DFT results

missing O atom with N added, near the boundary of amorphous Al2O3 on amorphous InGa3Zn2O8, within non-crystalline InGa3Zn2O8, 2.6 Å from interface no. 1 | HISS (remark: one site in one model; includes a wider rearrangement of the stack; a lower structure may be missing; not checked against measurements) | binding energy E_b referenced to an isolated N atom, positive for a bound state, with the defect charge unchanged at +2 2.64 eV | E_bind of N (isolated-atom reference, positive = stable against loss of the atom), E_F at the amorphous InGa3Zn2O8 VBM 2.64 eV | binding energy with respect to atomic N (positive = exothermic binding) at E_F = E_V + E_g/2 of amorphous InGa3Zn2O8 2.82 eV
missing O atom with N added, near the boundary of amorphous Al2O3 on amorphous InGaZnO4, within non-crystalline InGaZnO4, 1.6 Å from interface no. 2 | hybrid DFT (HSE06) (remark: one site in one model; includes a wider rearrangement of the stack; not checked against measurements) | binding energy E_b referenced to an isolated N atom, positive for a bound state, with the defect charge unchanged at +1 2.95 eV
missing O atom with N added, near the boundary of amorphous Al2O3 on amorphous InGaZn4O7, within non-crystalline InGaZn4O7, 1.0 Å from interface no. 1 | HISS (remark: one site in one model; includes a wider rearrangement of the stack; not checked against measurements) | binding energy E_b referenced to an isolated N atom, positive for a bound state, with the defect charge unchanged at +1 3.95 eV
V_O + N near the interface of a-SiO2 on a-InGaZnO4 (model 2), within non-crystalline InGaZnO4, 1.2 Å from interface no. 1 | DFT (r2SCAN) (remark: one site in one model; the defect moves or rebonds away from this site; a nearby site is lower; a lower structure may be missing; not checked against measurements) | binding energy E_b referenced to an isolated N atom, positive for a bound state, with the defect charge unchanged at +2 2.42 eV | binding energy with respect to atomic N (positive = exothermic binding) at E_F = E_V + E_g/2 of amorphous InGaZnO4 3.01 eV | nitrogen binding energy (positive when bound, relative to the free atom) for E_F at the bottom of the conduction band of amorphous InGaZnO4 4.32 eV
missing O atom with N added, near the boundary of amorphous HfO2 on amorphous InGaZn4O7, within non-crystalline HfO2, 0.2 Å from interface no. 1 | DFT (r2SCAN) (remark: one site in one model; the defect moves or rebonds away from this site; a lower structure may be missing; not checked against measurements) | nitrogen binding energy (positive when bound, relative to the free atom) for E_F at the bottom of the conduction band of amorphous InGaZn4O7 1.30 eV